According to r2SCAN+rVV10, RhNiSr2Ge2 (Ibam, No. 72) has a reflectance (450 nm) of 36 %, a reflectance (550 nm) of 45 %, a reflectance (633 nm) of 55 % and a reflectance (650 nm) of 56 %.
According to r2SCAN shifted to the HSE06 gap, NbIrSr2O6 (C2/m, No. 12) has an onset of direct absorption at 1 per μm of 3.12 eV, a theoretical onset above band gap of 0.39 eV, an onset of direct absorption at 10 per μm of 3.61 eV, a direct absorption at 589 nm of 0.00 per μm and an efficiency of an ideal solar cell 0.5 μm thick by direct absorption of 3.6 %.
At the r2SCAN+rVV10 level, Cs2PbCd2S4 (C2/m) shows an electrons per atom (filled shells, Cs 5p) of 6.0, a band centre from the valence band top (filled shells, Cs 5p) of -8.33 eV, an electrons per atom (filled shells, Pb 6s) of 2.0, a band centre from the valence band top (filled shells, Pb 6s) of -6.80 eV, an electrons per atom (filled shells, Pb 6p) of 1.6 and an electrons per atom (filled shells, Cd 4d) of 10.
At the DFT (r2SCAN) level, RuFeLa2As2O2 (P-4m2, No. 115) shows a log moment slope with log volume of 0.65 and a hydrostatic bulk modulus of 93.2 GPa.
At the DFT (r2SCAN) level, TaSr3NaO6 (R-3c, No. 167) shows a mean Bader basin volume (Na) of 8.1 Å³, a mean Bader basin volume (Sr) of 16.9 Å³, a mean Bader basin volume (Ta) of 8.8 Å³ and a mean Bader basin volume (O) of 15.4 Å³.
According to r2SCAN shifted to the HSE06 gap, Na4Pm3YS8 (R-3m) (remark: 4f levels left out) has an onset of direct absorption at 1 per μm of 3.74 eV, a theoretical onset above band gap of 0.64 eV, an onset of direct absorption at 10 per μm of 3.84 eV, a direct absorption at 589 nm of 0.00 per μm and an efficiency of an ideal solar cell 0.5 μm thick by direct absorption of 0.6 %.
At the DFT (r2SCAN) level, SnPbMg2Rb4 (Amm2, No. 38) shows a hole mass (along b) of 0.76 m_e, a hole mass (along a) of 1.6 m_e and a hole mass (along c) of 4.0 m_e.
According to r2SCAN+U, Fe4YbBaO7 (P21, No. 4) has a density of 6.00 g/cm³ and a formation energy with spin-orbit coupling of -2.166 eV/atom.
At the hybrid DFT (HSE06) level, CaFeSn2O6 (P42/nmc) shows a theoretical band gap of 1.44 eV.
According to r2SCAN with spin–orbit coupling, wurtzite-stannite HgCu2GeS4 has a valence spin splitting of 0.00 meV, a valence spin splitting coefficient α of 0.06 eV Å, a conduction spin splitting of 0.00 meV and a conduction spin splitting coefficient α of 0.07 eV Å.
At the DFT (r2SCAN) level, InNi2Sr (Pmma, No. 51) shows a states at the Fermi level per eV per atom of its element (Sr 4d) of 0.37, a states at the Fermi level per eV per atom of its element (Ni 3d) of 0.86, a states at the Fermi level per eV per atom of its element (In 5s) of 0.044 and a states at the Fermi level per eV per atom of its element (In 5p) of 0.57.
At the DFT (r2SCAN) level, AlAgMg2 (Pmmm, No. 47) shows a plasma frequency of 7.67 eV, a rms Fermi velocity of 11.5 ×10⁵ m/s, a resistivity times mean free path of 10.0 ×10⁻¹⁶ Ω m², a lowest plasma frequency of 7.23 eV, a highest plasma frequency of 8.46 eV and a resistivity times mean free path along best axis of 8.34 ×10⁻¹⁶ Ω m².
According to DFT (r2SCAN), Zn5RhSc6 (Cmmm, No. 65) has a unscreened plasma energy of free electrons of 3.48 eV, a least unscreened plasma energy over polarisations of 3.16 eV, a lowest plasmon of 13.47 eV, a plasmonic quality −ε1/ε2 at 633 nm of 0.02, a sunlight absorbed by an opaque piece of 46 % and a daylight through a 10 nm film of 33 %.
At the DFT (r2SCAN) level, IrNiSc3 (Pmmn, No. 59) shows a states at Fermi level with spin-orbit coupling of 0.93 per eV per atom and a cohesive energy with spin-orbit coupling of 5.22 eV/atom.
According to r2SCAN+rVV10, C20H36NiS8 (P-1, No. 2) has an electron mass (along a) of 2.9 m_e.
At the r2SCAN+U+rVV10 shifted to the HSE06 gap level, Li2MnI5 (Cm) shows a refractive index at long wavelengths of 2.78, an electronic permittivity of 7.74, a refractive index at 589 nm of 1.56, a birefringence at long wavelengths of 1.256, a birefringence at 589 nm of 0.524 and an onset of direct absorption at 1 per μm of 0.78 eV.